First-principles data

According to rev-vdW-DF2, the surface reaction CH$_{3}$OH(ads) → CH$_{2}$OH(ads) + H(ads) on Cp-covered Ru(0001) (1.3 Cp nm⁻²) (supercell area of 1.59 nm²) has a TS C···H distance (bond cleavage) of 1.47 Å, a ν‡ (magnitude of the imaginary frequency, fixed slab) of 952 1/cm, a net QTAIM charge on the adsorbate in the transition state of -0.16 e and a change in forward activation energy on including zero-point energy of -0.16 eV.